Computed values

When Pt3Au2Ga2 (R-3m, rhombohedral) is calculated with PBEsol, the ρ is 16.39 g/cm3, the avg. NN distance r_NN is 2.616 Å, the lattice parameter a is 4.307 Å, the c-axis length is 21.17 Å and the Pt-site bond distance averaged over the first neighbor shell is 2.773 Å.
We ran RPA@r2SCAN on RhNi (I41/amd, tetragonal) and found that its formation energy is 0.03 eV/atom.
We ran MS1 on Ru2CoSn (F-43m, cubic) (remark: doubtful: it includes the strain energy of another functional's geometry) and found that its formation energy is 0.10 eV/atom.
We ran PET-OMat-S (machine-learned potential) on BaGd2Te3 (C2/m, monoclinic) and found that its compression modulus is 43 GPa.
We ran r²SCAN on Cu3Ag6In2 (C2/m) and found that its compression modulus is 105 GPa.
We ran MS2 on RbLaS2 (R-3m, rhombohedral) and found that its calculated direct band gap is 3.139 eV.
When C8H10 (P21/c) (at 2 GPa) is calculated with HSE06+D3, the calculated direct band gap is 5.162 eV.
We ran r2SCAN+SOC on Ti4Ir2Si3Ge (Cm, monoclinic) and found that its calculated band-gap energy is 0.00 eV.
When Ti4CoCu3 (I4mm, tetragonal) is calculated with HSE06, the formation energy is -0.03 eV/atom.
We ran HSE06 on Ba3Ga2O6 (R-3c, rhombohedral) and found that its calculated direct band gap is 4.316 eV.
When Nb2MoO8 (Cmm2, orthorhombic) (P = 7.5 GPa) is calculated with r²SCAN, the electron effective mass m* is 1.44 mₑ.
When Mo2IrO6 (P-3m1, trigonal) is calculated with SevenNet-l3i5 (machine-learned potential) (remark: not the ground state; doubtful: it relaxed to a cell whose proportions differ from the given one's by over 8%), the minimum optical phonon frequency ω_min at the Γ point (imaginary modes negative) is 81.68 1/cm.
We ran PBEsol+SOC on Fe4Pt (I4/m) (spins up-up-down) and found that its largest local magnetic moment (spin contribution) is 2.519 μ_B, its largest single-atom μ_orb (magnitude) is 0.054 μ_B and its relative energy ΔE (FM start = 0) is 236.5 meV per Fe atom.
We ran PBEsol on Au6ZnGa (Fmmm, orthorhombic) and found that its DOS near E_F (about ±0.4 eV) is 0.280 states/eV per atom.
When PbB2Se4 (I422, tetragonal) is calculated with PBEsol, the G_VRH is 24.52 GPa, the Young's modulus E in the Hill approximation is 62.43 GPa, the elastic modulus C11 is 67.10 GPa, the elastic modulus C12 is 32.31 GPa and the elastic modulus C13 is 23.10 GPa.
We ran PBEsol on MnCo3Ga2 (P-3m1, trigonal) (-1.2% [1-100] uniaxial strain) and found that its DOS near E_F (about ±0.4 eV) is 0.652 states/eV per atom, its largest local magnetic moment (spin contribution) is 2.782 μ_B, its energy relative to the unstrained structure is 1.225 meV atom⁻¹ and its uniaxial tensile stress (negative in compression) is -2.963 GPa.